DFT results

Compound & Space group & Functional & net magnetization [μB per atom] \\
\hline
SrFe2As2 & I4/mmm & r²SCAN & 0.00 \\
aluminium orthophosphate (AlPO$_4$) & I$\bar{4}$ & r²SCAN & 0.00 \\